r²SCAN predicts that Sn substituting for In in Sc3AuIn2 [P4/mmm] (1 in 8) has a substitutional energy of -0.13 eV.
r²SCAN+D3(BJ) predicts that a Sb substitutional on Te (Sb_Te) in Mo3WSe6Te2 [No. 187] (1 out of 6) has a substitutional energy of 1.11 eV.
PBEsol predicts that a Sb substitutional on Bi (Sb_Bi) in Bi2OS2 [No. 72] (1 out of 12) has a substitutional energy of 0.18 eV.
PBEsol gives Pb substituting for In (site 3 of 5) in In5P2Sb3 [Cm] (1 in 15) a substitutional energy of 0.96 eV.
PET-MAD-S 1.6 (machine-learned potential) gives a Pb substitutional on Si (Pb_Si) in stannite-type ZnCu2SiTe4 (1 out of 5) a substitutional energy of 0.09 eV.
LDA gives a Sn substitutional on Bi (Sn_Bi) in Bi2PtNiO8 [No. 10] (1 out of 4) (remark: doubtful: it includes the strain energy of another functional's geometry) a substitutional energy of -2.43 eV.
HSE06 gives a Sc substitutional on Ti (Sc_Ti) in In3Ir2Ti3 [No. 189] (1 out of 9) a substitutional energy of -0.42 eV.
SOGGA11 gives a Pb substitutional on In (Pb_In) in Ga5InSb6 [No. 1] (1 out of 4) (remark: doubtful: it includes the strain energy of another functional's geometry) a substitutional energy of 0.85 eV.
PET-OMat-S (machine-learned potential) gives P substituting for Sb in RbKNaSb [F-43m] (1 in 8) a substitutional energy of 0.92 eV.
r²SCAN predicts that an Al substitutional on Sn (Al_Sn) (next to 6 Se) in Sn2Ge3SSe4 [No. 8] (1 out of 6) (remark: doubtful: it includes the strain energy of another functional's geometry) has a substitutional energy of 0.16 eV.
r²SCAN+D3(BJ) gives a Ru substitutional on Al (Ru_Al) in Al2Pd [No. 225] (1 out of 32) (remark: doubtful) a substitutional energy of 2.30 eV.
mBEEF predicts that Cd substituting for Ga in Ir2ZnGa [Fm-3m] (1 in 8) (remark: doubtful: it includes the strain energy of another functional's geometry) has a substitutional energy of 2.52 eV.